Simulation summary

MACE-MPA-0 (machine-learned potential) predicts that Cu2ZnSiO4 [P-3m1] has a min. optical phonon freq. at Γ (imag. as negative) of 61.11 cm⁻¹.